Relaxed structures from a DFT study of Si on As's site at the Al core of the 90° Shockley partial in AlAs (F-43m)

They can include metastable forms and reference structures, such as a clean host or a free molecule. Learned potentials proposed many of the starting structures, and made any amorphous part.

The defect in the dipole's cell (Al288As287Si, charge -1), relaxed in r2SCAN:
576
Lattice="19.6482 -19.728 0.0167 22.0094 19.728 -0.0284 0 0 16.0645" pbc="T T T"
As 20.467 -16.853 0.041
Al 22.758 -16.017 0.038
As 15.69 -13.566 0.027
As 22.646 -13.556 0.021
Al 18.013 -12.741 0.025
Al 24.928 -12.686 0.008
As 10.992 -10.28 0.03
As 17.983 -10.275 0.014
Al 13.329 -9.451 0.01
Al 20.304 -9.451 0.009
Al 29.55 -6.203 0.003
Al 8.661 -6.087 0.026
As 36.294 -3.786 -0.003
As 8.638 -3.602 0.032
Al 3.855 -2.867 0.036
As 38.305 -0.433 -0.005
As 35.494 2.826 0.028
As 7.651 2.925 0.004
Al 37.815 3.697 0.013
As 30.653 6.108 0.022
As 23.629 6.177 -0.007
Al 19.012 6.979 -0.011
Al 25.968 6.991 -0.001
Al 32.994 6.954 0.008
As 19.051 9.439 -0.002
As 26.012 9.462 0.002
Al 14.468 10.234 0.008
Al 21.36 10.273 -0.003
Al 28.345 10.291 0.011
As 14.442 12.672 0.042
As 21.333 12.734 0.002
As 28.342 12.772 0.003
Al 16.732 13.499 -0.006
Al 23.645 13.562 0.002
As 23.55 16.023 0.004
Al 18.904 16.831 -0.002
As 3.521 -0.415 0.117
Al 1.176 0.422 0.066
Al 8.231 0.518 0.081
Al 30.649 3.621 0.054
Al 31.943 -3.018 0.168
As 32.508 -0.614 0.661
As 34.77 -0.61 1.797
As 12.275 -3.652 1.923
As 28.818 -0.469 1.879
As 14.97 -0.386 1.908
Al 24.358 0.427 1.924
Al 10.99 0.647 1.854
As 16.999 -16.849 2.042
Al 19.307 -16.02 2.044
As 19.184 -13.561 2.031
As 26.071 -13.504 2.004
Al 14.482 -12.78 2.035
Al 21.491 -12.736 2.027
As 14.48 -10.295 2.025
As 21.456 -10.276 2.015
As 28.338 -10.251 1.996
Al 16.814 -9.46 2.023
Al 30.658 -9.508 2
Al 9.83 -9.42 2.041
Al 23.76 -9.44 2.011
As 30.647 -7.082 2
As 16.858 -6.987 2.018
As 23.791 -6.985 2.001
As 9.846 -6.924 2.036
Al 19.194 -6.165 2.008
Al 26.101 -6.17 1.994
Al 12.203 -6.122 1.983
As 5.087 -3.654 2.048
As 19.323 -3.701 2.004
As 26.196 -3.712 1.979
Al 35.16 -3.04 2.021
Al 21.664 -2.861 1.988
Al 28.511 -2.926 1.988
Al 14.663 -2.844 1.979
As 21.991 -0.409 1.97
Al 17.349 0.416 1.955
Al 39.352 0.425 2.018
As 4.255 2.874 2.026
As 17.701 2.863 1.982
As 24.681 2.877 1.976
As 10.898 3.047 2.005
Al 34.203 3.568 2.025
Al 20.028 3.702 1.987
Al 27.063 3.666 1.987
Al 6.5 3.784 2
Al 13.224 3.777 1.997
As 27.139 6.141 1.999
As 34.153 6.071 2.012
As 13.28 6.211 1.997
As 20.154 6.163 1.999
Al 8.71 7.046 1.969
Al 15.592 6.984 2.002
Al 22.476 6.997 2.002
Al 29.488 6.95 2.035
As 15.609 9.426 2.015
As 29.515 9.44 2.018
As 22.522 9.461 2.008
Al 17.906 10.259 2.01
Al 24.846 10.289 2.011
As 17.869 12.712 2.018
As 24.832 12.758 2.013
Al 20.163 13.549 2.01
Al 27.158 13.599 2.015
As 20.054 16.006 2.012
Al 22.344 16.845 2.007
As 22.032 19.302 2.017
Al 32.944 -6.308 2.092
Al 7.423 -2.782 2.061
Al 4.739 0.44 2.074
As 31.765 2.783 2.106
As 32.905 -3.884 2.203
As 7.184 -0.309 2.171
Al 31.072 0.401 2.343
As 11.755 -0.444 3.873
Al 27.725 0.387 3.884
As 15.684 -13.58 4.039
As 22.636 -13.568 4.035
Al 18.007 -12.751 4.036
Al 24.926 -12.729 4.03
As 10.995 -10.289 4.042
As 17.983 -10.286 4.026
As 24.885 -10.281 4.019
Al 20.302 -9.459 4.021
Al 27.185 -9.473 4.009
Al 13.324 -9.433 4.032
As 20.343 -6.997 4.01
As 27.183 -7.039 4.005
As 13.35 -6.945 4.018
Al 29.503 -6.322 4.006
Al 22.657 -6.158 4.005
Al 15.699 -6.131 4.02
As 29.498 -3.91 3.98
As 15.796 -3.653 4.018
As 22.781 -3.7 3.992
Al 3.821 -2.872 4.042
Al 18.173 -2.859 4.005
Al 25.103 -2.871 3.986
Al 11.17 -2.847 3.967
As 3.502 -0.415 4.027
As 18.456 -0.403 3.996
As 25.395 -0.418 3.961
As 38.139 -0.425 3.961
Al 1.155 0.416 4.032
Al 14.053 0.418 4.023
Al 20.841 0.422 3.981
Al 35.747 0.4 3.969
As 28.215 2.825 4.011
As 35.461 2.849 4.02
As 14.309 2.875 3.986
As 21.175 2.872 3.987
As 7.546 3.031 4.043
Al 16.613 3.7 4.004
Al 23.523 3.699 3.989
Al 37.8 3.682 4.011
As 16.713 6.156 4.012
As 23.638 6.166 4.001
As 9.844 6.289 3.987
Al 32.994 6.943 4.027
Al 12.157 7.028 4.007
Al 19.019 6.986 4.011
Al 25.979 6.981 4.01
As 19.05 9.444 4.02
As 12.155 9.457 4.004
As 26.023 9.458 4.013
Al 14.469 10.221 4.033
Al 21.357 10.276 4.017
Al 28.356 10.298 4.025
As 21.322 12.736 4.021
As 28.364 12.789 4.02
Al 16.719 13.52 4.035
Al 23.632 13.56 4.017
As 23.523 16.02 4.017
Al 18.88 16.849 4.01
As 20.46 -16.858 4.05
Al 22.754 -16.025 4.052
Al 8.687 -6.044 4.051
As 36.274 -3.756 4.07
As 8.708 -3.525 4.065
Al 30.632 3.62 4.113
Al 9.815 3.867 4.053
As 30.647 6.106 4.062
As 14.448 12.649 4.07
Al 31.722 -3.026 4.188
Al 8.046 0.642 4.339
As 31.221 -0.614 4.582
Al 10.327 0.637 5.516
As 28.905 -0.624 5.762
As 19.17 -13.576 6.047
Al 21.478 -12.749 6.044
As 14.501 -10.272 6.035
As 21.443 -10.289 6.032
As 28.331 -10.252 6.022
Al 23.746 -9.453 6.024
Al 30.649 -9.492 6.031
Al 16.829 -9.45 6.031
As 30.634 -7.065 6.035
As 16.871 -6.983 6.014
As 23.768 -7 6.016
Al 19.203 -6.162 6.015
Al 26.077 -6.197 6.012
Al 12.193 -6.096 6.039
As 5.018 -3.714 6.045
As 19.333 -3.7 6
As 26.15 -3.748 6
As 12.253 -3.603 6.049
Al 28.473 -3.039 5.99
Al 21.672 -2.862 6.002
As 34.831 -0.456 6.027
As 21.99 -0.411 5.98
Al 17.352 0.418 6.045
Al 24.335 0.427 5.991
Al 39.282 0.406 6.009
As 17.734 2.864 6.007
As 24.67 2.878 6.002
As 10.978 2.967 5.98
Al 20.054 3.697 6.003
Al 27.045 3.67 6.012
Al 13.263 3.757 6.005
As 27.134 6.144 6.022
As 13.291 6.2 6.002
As 20.167 6.16 6.013
As 34.205 6.152 6.035
Al 8.699 7.044 6.007
Al 15.596 6.994 6.025
Al 22.485 6.986 6.012
As 15.61 9.437 6.043
As 22.519 9.449 6.019
As 29.513 9.442 6.038
Al 17.906 10.272 6.029
Al 24.84 10.266 6.022
As 17.866 12.724 6.045
As 24.808 12.73 6.022
Al 20.157 13.568 6.027
Al 27.127 13.556 6.023
As 20.041 16.028 6.027
Al 22.333 16.858 6.023
As 22.018 19.316 6.01
As 16.965 -16.862 6.054
Al 19.28 -16.038 6.055
As 26.057 -13.514 6.056
Al 14.519 -12.744 6.051
Al 9.833 -9.431 6.053
As 9.846 -6.934 6.054
Al 32.932 -6.271 6.082
As 32.879 -3.846 6.146
Al 35.097 -2.914 6.067
Al 7.325 -2.829 6.059
Al 14.661 -2.81 6.052
As 6.759 -0.425 6.141
As 14.967 -0.355 6.15
Al 4.489 0.41 6.096
As 31.953 2.84 6.103
As 4.213 2.87 6.057
Al 34.282 3.681 6.064
Al 6.469 3.769 6.073
Al 29.483 6.956 6.062
Al 32.553 0.431 6.318
As 10.199 -0.426 7.75
As 25.544 -0.412 7.944
Al 28.007 0.355 7.907
Al 24.908 -12.702 8.049
As 17.982 -10.281 8.043
As 24.879 -10.259 8.037
Al 13.328 -9.453 8.045
Al 20.301 -9.454 8.04
Al 27.182 -9.456 8.027
As 13.374 -6.976 8.021
As 20.339 -6.99 8.029
As 27.183 -7.022 8.026
Al 29.492 -6.264 8.041
Al 15.72 -6.163 8.027
Al 22.657 -6.154 8.026
As 29.52 -3.847 8.031
As 15.853 -3.703 8.011
As 22.785 -3.691 8.014
Al 18.211 -2.874 8.015
Al 10.842 -2.81 7.96
Al 25.11 -2.849 8.008
As 18.569 -0.429 7.991
As 38.217 -0.419 8.049
Al 20.89 0.422 7.99
As 28.257 2.82 7.992
As 7.629 2.878 8.036
As 21.19 2.875 8.012
As 14.407 3.021 8.016
Al 23.529 3.706 8.013
Al 37.792 3.68 8.049
Al 9.872 3.795 7.987
Al 16.69 3.77 8.019
As 9.85 6.234 7.995
As 16.755 6.21 8.029
As 23.636 6.167 8.023
Al 12.158 7.008 8.01
Al 19.052 7.017 8.024
Al 25.973 6.972 8.031
As 12.157 9.441 8.013
As 26.004 9.44 8.033
As 19.068 9.467 8.032
Al 14.456 10.254 8.048
Al 21.371 10.289 8.027
Al 28.334 10.259 8.048
As 21.329 12.746 8.03
As 28.306 12.729 8.038
Al 16.701 13.555 8.047
Al 23.637 13.564 8.03
As 23.526 16.022 8.027
Al 18.865 16.856 8.039
As 20.435 -16.864 8.069
Al 22.724 -16.029 8.073
As 15.688 -13.578 8.062
As 22.627 -13.569 8.056
Al 18.008 -12.749 8.058
As 10.994 -10.289 8.065
Al 8.616 -6.147 8.063
As 8.527 -3.687 8.07
As 36.243 -3.724 8.081
Al 31.777 -2.957 8.144
Al 3.825 -2.872 8.064
As 31.47 -0.591 8.139
As 3.467 -0.423 8.141
Al 35.83 0.346 8.145
Al 1.126 0.409 8.077
Al 7.92 0.401 8.119
As 35.475 2.823 8.063
Al 30.662 3.577 8.098
As 30.66 6.08 8.061
Al 32.996 6.942 8.051
As 14.423 12.695 8.083
Al 13.958 0.625 8.25
Al 11.65 0.626 9.397
As 12.268 -3.594 9.902
As 26.067 -13.523 10.036
As 21.449 -10.28 10.05
As 28.337 -10.252 10.025
Al 30.657 -9.498 10.034
Al 23.751 -9.442 10.047
As 30.649 -7.075 10.032
As 16.863 -6.994 10.043
As 23.776 -6.988 10.037
Al 19.197 -6.166 10.039
Al 26.084 -6.174 10.032
Al 12.198 -6.084 9.994
As 19.331 -3.701 10.032
As 26.172 -3.72 10.023
Al 21.67 -2.858 10.021
Al 28.482 -2.923 10.023
Al 14.705 -2.832 9.999
As 28.806 -0.477 10.032
As 15.271 -0.433 10.032
As 22 -0.407 10.004
Al 17.54 0.411 10.029
Al 24.364 0.419 9.951
Al 39.362 0.414 10.046
As 10.97 2.95 9.97
As 17.764 2.871 10.024
As 24.689 2.872 10.015
Al 20.068 3.71 10.026
Al 27.075 3.652 10.016
Al 6.486 3.757 10.015
Al 13.234 3.813 9.997
As 27.144 6.131 10.033
As 13.299 6.245 10.029
As 20.177 6.169 10.03
Al 8.705 7.044 9.992
Al 15.606 7.012 10.034
Al 22.491 7 10.031
As 15.614 9.452 10.047
As 22.525 9.463 10.036
Al 17.91 10.28 10.039
Al 24.845 10.284 10.039
As 17.869 12.73 10.043
As 24.82 12.75 10.041
Al 20.163 13.562 10.04
Al 27.141 13.583 10.047
As 20.053 16.015 10.035
Al 22.342 16.849 10.038
As 16.99 -16.857 10.078
Al 19.294 -16.027 10.08
As 19.181 -13.566 10.066
Al 14.482 -12.785 10.069
Al 21.485 -12.741 10.063
As 14.484 -10.301 10.054
Al 16.817 -9.465 10.052
Al 9.833 -9.423 10.075
As 9.85 -6.926 10.065
Al 32.921 -6.203 10.107
As 5.048 -3.679 10.077
Al 7.371 -2.805 10.113
Al 35.12 -2.808 10.091
As 34.602 -0.434 10.09
Al 4.667 0.42 10.128
As 31.801 2.734 10.147
As 4.231 2.864 10.055
Al 34.221 3.549 10.08
As 34.159 6.061 10.053
Al 29.498 6.931 10.071
As 29.52 9.426 10.055
As 22.051 19.305 10.062
As 32.877 -3.763 10.174
As 7.046 -0.354 10.264
Al 31.215 0.307 10.321
As 11.796 -0.394 11.684
Al 27.664 0.401 11.948
Al 35.925 0.376 11.92
As 24.888 -10.282 12.05
Al 27.188 -9.474 12.037
As 20.34 -6.994 12.047
As 27.185 -7.04 12.037
As 13.351 -6.945 12.022
Al 29.505 -6.322 12.037
Al 22.654 -6.156 12.043
Al 15.705 -6.149 12.047
As 29.497 -3.913 12.011
As 15.818 -3.682 12.036
As 22.773 -3.698 12.036
Al 18.19 -2.864 12.036
Al 25.094 -2.873 12.028
Al 11.215 -2.775 11.97
As 25.353 -0.419 12.019
Al 14.088 0.385 11.989
Al 20.897 0.424 12.041
As 14.315 2.863 11.985
As 21.189 2.878 12.038
As 7.571 3.004 12.043
Al 16.611 3.696 12.015
Al 23.53 3.708 12.024
Al 9.845 3.834 11.97
As 16.721 6.154 12.035
As 23.643 6.174 12.037
As 9.854 6.268 11.989
Al 12.157 7.043 12.024
Al 19.025 6.985 12.034
Al 25.981 6.991 12.035
As 19.056 9.442 12.04
As 12.157 9.472 12.038
As 26.026 9.468 12.044
Al 21.362 10.277 12.044
As 21.329 12.736 12.046
As 28.373 12.799 12.048
Al 23.637 13.562 12.049
As 23.531 16.022 12.048
Al 18.902 16.854 12.047
As 20.464 -16.858 12.088
Al 22.759 -16.028 12.088
As 15.696 -13.569 12.073
As 22.64 -13.57 12.071
Al 18.014 -12.744 12.071
Al 24.93 -12.731 12.056
As 10.994 -10.293 12.077
As 17.986 -10.28 12.06
Al 20.303 -9.455 12.056
Al 13.322 -9.433 12.051
Al 8.697 -6.026 12.075
As 36.288 -3.737 12.057
As 8.738 -3.507 12.081
Al 3.829 -2.872 12.084
As 3.534 -0.413 12.129
As 18.554 -0.417 12.083
As 38.281 -0.419 12.06
Al 1.186 0.418 12.087
As 28.209 2.827 12.057
As 35.5 2.837 12.072
Al 30.645 3.571 12.137
Al 37.81 3.694 12.053
As 30.654 6.073 12.101
Al 32.995 6.937 12.057
Al 14.465 10.255 12.052
Al 28.361 10.307 12.052
As 14.442 12.691 12.071
Al 16.722 13.545 12.052
Al 31.722 -3.03 12.217
Al 8.102 0.616 12.334
As 31.244 -0.62 12.738
Al 10.444 0.66 13.418
As 28.924 -0.609 13.784
As 28.344 -10.251 14.047
Al 26.091 -6.194 14.046
Al 12.207 -6.107 14.047
As 19.328 -3.705 14.044
As 26.17 -3.745 14.038
As 12.28 -3.633 14.038
Al 28.491 -3.021 14.007
Al 21.664 -2.864 14.045
As 34.914 -0.457 13.975
Al 24.306 0.444 14.033
As 17.702 2.862 14.041
As 24.664 2.891 14.043
As 10.955 3.014 13.957
Al 20.033 3.698 14.04
Al 27.032 3.702 14.031
Al 13.238 3.769 13.974
As 13.293 6.208 14.018
As 20.157 6.159 14.046
Al 8.719 7.039 14.013
Al 15.594 6.996 14.038
Al 22.479 6.991 14.044
Al 17.912 10.258 14.049
As 17.881 12.706 14.049
As 16.991 -16.851 14.095
Al 19.301 -16.025 14.095
As 19.181 -13.564 14.082
As 26.075 -13.509 14.079
Al 14.519 -12.74 14.077
Al 21.488 -12.74 14.077
As 14.497 -10.267 14.062
As 21.451 -10.28 14.066
Al 16.827 -9.45 14.066
Al 30.657 -9.481 14.065
Al 9.833 -9.42 14.082
Al 23.755 -9.446 14.055
As 30.653 -7.05 14.066
As 16.867 -6.986 14.053
As 23.779 -6.994 14.05
As 9.853 -6.922 14.079
Al 32.957 -6.271 14.109
Al 19.199 -6.165 14.054
As 5.063 -3.685 14.08
Al 14.669 -2.857 14.055
Al 35.157 -2.92 14.061
Al 7.391 -2.814 14.092
As 14.98 -0.403 14.114
As 21.982 -0.412 14.057
Al 17.365 0.416 14.073
Al 39.4 0.426 14.051
As 4.251 2.874 14.089
Al 34.307 3.676 14.081
Al 6.507 3.776 14.068
As 34.204 6.147 14.068
As 27.129 6.168 14.054
Al 29.481 6.966 14.079
As 15.611 9.44 14.057
As 22.521 9.455 14.051
As 29.514 9.453 14.066
Al 24.844 10.279 14.053
As 24.824 12.745 14.055
Al 20.171 13.555 14.057
Al 27.148 13.58 14.054
As 20.069 16.012 14.054
Al 22.358 16.852 14.062
As 22.095 19.314 14.075
As 32.93 -3.839 14.164
Al 4.606 0.423 14.174
As 31.968 2.813 14.171
As 6.937 -0.392 14.258
Al 32.664 0.428 14.433
Si 10.978 -0.313 15.718
Al 27.927 0.416 15.89
As 22.789 -3.693 16.05
Al 25.116 -2.856 16.036
Al 11.014 -2.766 16.012
As 25.529 -0.409 15.965
Al 20.847 0.426 16.047
Al 35.986 0.384 15.974
Al 13.673 0.501 16.012
As 14.241 2.906 16.026
As 21.167 2.877 16.049
As 28.241 2.858 16.013
Al 16.578 3.69 16.043
Al 23.511 3.716 16.047
Al 9.879 3.836 15.983
As 9.862 6.261 16.025
Al 12.172 7.008 16.033
As 12.165 9.439 16.045
As 24.904 -10.239 16.065
Al 27.212 -9.433 16.054
As 13.37 -6.977 16.051
As 20.342 -6.988 16.065
As 27.235 -6.985 16.055
Al 15.715 -6.163 16.065
Al 22.661 -6.155 16.059
As 15.835 -3.701 16.055
As 29.617 -3.744 16.055
Al 18.193 -2.881 16.054
As 18.512 -0.43 16.053
As 16.7 6.148 16.051
